Computed values

Compound	System	Method	Remark	Result
amorphous In-Ga-Zn oxide (In:Ga:Zn = 5:1:3)	In atom (bonded to 6 O at 2.13 to 2.34 Å) (the lower in coupling of 2 such), defect-free, quenched sample 2	HSE06 on r2SCAN geometries	such values missed their lab check, which had only other elements; a learned potential made the glass	¹¹⁵In quadrupolar coupling constant C_Q -133 MHz
InGaZnO4 quenched into the amorphous state at 3 K ps⁻¹	In atom (bonded to 6 O at 2.11 to 2.45 Å), defect-free, melt-quenched sample 8	HSE06 on r2SCAN geometries	such values missed their lab check, which had only other elements; a learned potential made the glass	¹¹⁵In quadrupolar coupling constant C_Q 241 MHz
amorphous In-Ga mixed oxide with a molar In-to-Ga ratio of 1:1	In atom (bonded to 5 O at 2.01 to 2.44 Å), defect-free, melt-quenched sample 1	HSE06 on r2SCAN geometries	such values missed their lab check, which had only other elements; a learned potential made the glass	¹¹⁵In quadrupolar coupling constant C_Q 186 MHz
amorphous In-Zn mixed oxide with a molar In-to-Zn ratio of 2:1	In atom (bonded to 6 O; 3.93 Å from the defect) at interstitial H (charge +1; as a hydroxyl; nearest metals Zn at 2.4 Å, Zn at 2.5 Å, In at 2.6 Å, In at 2.7 Å and In at 2.9 Å)	HSE06 on r2SCAN geometries	such values missed their lab check, which had only other elements; a learned potential made the glass	¹¹⁵In quadrupolar coupling constant C_Q -221 MHz
amorphous In-Zn mixed oxide with a molar In-to-Zn ratio of 1:5	In atom (bonded to 4 O and 1 H; to 5 O without the defect; 2.15 Å from the defect) at an O vacancy holding one H (charge +1; as H on metal; the missing O was bonded to 1 In and 3 Zn; nearest metals Zn at 1.9 Å, Zn at 2.0 Å, In at 2.4 Å, Zn at 2.8 Å and Zn at 3.1 Å)	HSE06 on r2SCAN geometries	such values missed their lab check, which had only other elements; a learned potential made the glass	¹¹⁵In quadrupolar coupling constant C_Q 239 MHz
amorphous In-Ga-Zn-O (In:Ga:Zn = 2:1:1)	In atom (neighbours O at 2.08, 2.17, 2.23 and 2.24 Å; H at 1.87 Å; nearest metal Zn at 3.32 Å; 1.87 Å from the defect) at an O vacancy holding one H (charge +1; as H on metal; the missing O was bonded to 2 In and 1 Ga; nearest metals In at 2.1 Å, In at 2.4 Å, Zn at 2.6 Å, Ga at 2.7 Å and Zn at 3.1 Å)	HSE06 on r2SCAN geometries	such values missed their lab check, which had only other elements; a learned potential made the glass	¹¹⁵In quadrupolar coupling constant C_Q 381 MHz; ηQ 0.75
amorphous In-Ga-Zn-O (In:Ga:Zn = 4:2:3)	In atom (bonded to 4 O; to 5 O without the defect; 2.28 Å from the defect) at an O vacancy holding one H (charge -1; as H on metal; the missing O was bonded to 2 In and 2 Ga; nearest metals In at 1.5 Å, Zn at 1.7 Å, In at 2.3 Å, Ga at 2.8 Å and Ga at 3.7 Å)	LAK on r2SCAN geometries	such values missed their lab check, which had only other elements; a learned potential made the glass; metals trap two of the electrons, and in HSE06 such forms are almost never as stable as charge +1	¹¹⁵In quadrupolar coupling constant C_Q -204 MHz
amorphous In-Ga mixed oxide with a molar In-to-Ga ratio of 3:1	In atom (bonded to 6 O; to 5 O without the defect; 3.69 Å from the defect) at interstitial H (charge +1; as a hydroxyl; nearest metals In at 2.6 Å, In at 2.6 Å, Ga at 2.8 Å, In at 2.8 Å and In at 3.2 Å)	LAK on r2SCAN geometries	such values missed their lab check, which had only other elements; a learned potential made the glass; includes a lasting rearrangement of the glass	¹¹⁵In quadrupolar coupling constant C_Q -422 MHz
amorphous In-Ga mixed oxide with a molar In-to-Ga ratio of 2:1	In atom (bonded to 5 O; to 4 O without the defect; 3.71 Å from the defect) at an O vacancy holding one H (charge -1; as H on metal; the missing O was bonded to 2 In and 1 Ga; nearest metals In at 1.4 Å, In at 1.9 Å, Ga at 2.2 Å, In at 3.4 Å and In at 3.4 Å)	DFT-r2SCAN	such values missed their lab check, which had only other elements; a learned potential made the glass; metals trap two of the electrons, and in HSE06 such forms are almost never as stable as charge +1	¹¹⁵In quadrupolar coupling constant C_Q 226 MHz; ηQ 0.56
amorphous In-Ga-Zn-O (In:Ga:Zn = 2:3:1)	In atom (bonded to 6 O; 2.12 Å from the defect) at an O vacancy (charge +2; the missing O was bonded to 1 In and 2 Ga; nearest metals In at 2.1 Å, Ga at 2.3 Å, Ga at 2.5 Å, Ga at 2.6 Å and Ga at 3.5 Å)	HSE06 on r2SCAN geometries	such values missed their lab check, which had only other elements; a learned potential made the glass	¹¹⁵In quadrupolar coupling constant C_Q 366 MHz
amorphous In2O3	In atom (bonded to 6 O; 2.71 Å from the defect) at interstitial H (charge +1; as a hydroxyl; nearest metals In at 2.7 Å, In at 2.7 Å, In at 2.8 Å, In at 3.1 Å and In at 3.3 Å)	LAK on r2SCAN geometries	such values missed their lab check, which had only other elements; a learned potential made the glass; includes a lasting rearrangement of the glass	¹¹⁵In quadrupolar coupling constant C_Q -117 MHz
amorphous In-Ga-Zn oxide (In:Ga:Zn = 4:1:1)	In atom (with a share of the trapped electrons; neighbours O at 2.11, 2.14, 2.26 and 2.35 Å; H at 2.25 Å; nearest metal In at 2.90 Å; 1.99 Å from the defect) at an O vacancy holding one H (charge -1; as H on metal; the missing O was bonded to 4 In; nearest metals In at 1.8 Å, In at 2.0 Å, In at 2.6 Å, In at 2.8 Å and In at 3.4 Å)	DFT-r2SCAN	such values missed their lab check, which had only other elements; a learned potential made the glass; it may ionize in a larger cell; metals trap two of the electrons, and in HSE06 such forms are almost never as stable as charge +1; the sign means little, as η is near 1	¹¹⁵In quadrupolar coupling constant C_Q 109 MHz; ηQ 0.98
amorphous In-Ga mixed oxide with a molar In-to-Ga ratio of 1:2	In atom (bonded to 4 O at 2.05 to 2.12 Å), defect-free, melt-quenched sample 1	DFT-r2SCAN	such values missed their lab check, which had only other elements; a learned potential made the glass	¹¹⁵In quadrupolar coupling constant C_Q -239 MHz; ηQ 0.85
amorphous In-Ga-Zn-O (In:Ga:Zn = 1:1:4)	In atom (bonded to 5 O; to 6 O without the defect; 3.77 Å from the defect) at interstitial H (charge -1; as H on metal; nearest metals Zn at 1.6 Å, Zn at 1.7 Å, Zn at 2.9 Å, Ga at 3.2 Å and In at 3.5 Å)	HSE06 on r2SCAN geometries	such values missed their lab check, which had only other elements; a learned potential made the glass; usually not the lowest form at this charge; includes a lasting rearrangement of the glass	¹¹⁵In quadrupolar coupling constant C_Q -225 MHz
amorphous In-Ga-Zn oxide (In:Ga:Zn = 3:1:2)	In atom (bonded to 5 O; 3.28 Å from the defect) at interstitial H (charge -1; as H on metal; nearest metals In at 1.8 Å, Ga at 2.2 Å, Zn at 2.3 Å, In at 3.1 Å and In at 3.3 Å)	HSE06 on r2SCAN geometries	such values missed their lab check, which had only other elements; a learned potential made the glass; usually not the lowest form at this charge; the sign means little, as η is near 1	¹¹⁵In quadrupolar coupling constant C_Q -171 MHz
amorphous In-Zn mixed oxide with a molar In-to-Zn ratio of 1:3	In atom (bonded to 6 O; 3.97 Å from the defect) at an O vacancy holding two H (charge +2; as one H on metal and a hydroxyl; the missing O was bonded to 1 In and 3 Zn; nearest metals Zn at 2.0 Å, Zn at 2.3 Å, Zn at 2.4 Å, In at 2.4 Å and Zn at 3.2 Å)	HSE06 on r2SCAN geometries	such values missed their lab check, which had only other elements; a learned potential made the glass	¹¹⁵In quadrupolar coupling constant C_Q -101 MHz